Computed values

PBEsol+DMFT at 600 K with a fixed double counting, paramagnetic run on FeVAs2 (space group Pmn21, no. 31), double counting: fixed, kelvin: 600 finished: calculated paramagnetic-phase band gap from dynamical mean-field theory = 0.0 eV, DMFT mass enhancement = 2.3, coefficient of the T-linear electronic heat capacity per formula unit in DMFT = 29.2 mJ/(mol K²), maximum persistent local magnetic moment along one axis in the paramagnetic state (DMFT) = 1.2 Bohr magnetons, largest single-axis instantaneous local moment from dynamical mean-field theory = 2.04 Bohr magnetons